First-principles data

1. wurtzite AlN (space group P63mc), Cl on N's site, charge +2: PBEsol (partly with r2SCAN force constants) + T-matrix (remark: not checked against measurements; the defect's scattering is probably a little low; a weak resonance can come from the cell's size) resonance frequency for phonon scattering 4.8 THz
2. elemental silicon, interstitial carbon (C_{i}), net charge: +1, unpaired electrons: 1: PBEsol (partly with r2SCAN force constants) + T-matrix (remark: not checked against measurements; leaves out scattering by the defect's spin or reorientation; from a small supercell, whose images affect the defect strongly) resonance frequency for phonon scattering 2.2 THz
3. 4H-SiC (space group P63mc), Mo on C's site, 4H polytype, hexagonal (h) C site, neutral, Mo relaxed off the site, like an interstitial beside a vacancy: HSE06 (partly with r2SCAN force constants) + T-matrix (remark: not checked against measurements; from a small supercell, whose images affect the defect strongly) resonance frequency for phonon scattering 5.2 THz
4. zinc blende boron nitride, interstitial fluorine (F_{i}), in the q = -1 charge state: PBEsol (partly with r2SCAN force constants) + T-matrix (remark: not checked against measurements; the defect's scattering is probably a little low; a weak resonance can come from the cell's size) resonance frequency for phonon scattering 8.2 THz